Calculated properties

compound & symmetry & case & method & magnetic moment [μ_B/atom] \\
\hline
YTiH$_6$ & Fm$\bar{3}$m & - & PBEsol & 0.12 \\
CuCo$_5$ & Cmmm & +0.75% biaxial strain parallel to (100) & PBEsol & 1.34 \\
TaMnPd$_6$ & P4/mmm & - & PBEsol+SOC & 0.56 \\
Nb$_3$VAs$_4$Te$_4$ & C2 & at 2 GPa & HSE06 & 0.19 \\
BaIrF6 & R-3m & +3% uniaxial strain along [11-20] & AM05 & 0.12 \\
La$_2$FeCuGe$_2$ & P$\bar{6}$m2 & - & PBEsol & 0.43 \\
MoMnPt$_4$Al$_2$ & P4mm & - & MS0 & 0.00 \\
SmCoSn & P4/nmm & - & r2SCAN & 2.39 \\